| crystal | space group | case | functional | density of states within about 0.2 eV of the Fermi level [states/eV per atom] |
|---|---|---|---|---|
| PtTiS2Se2 | No. 156 | -3% strain applied along the [1-100] axis | DFT (LDA) | 0.203 |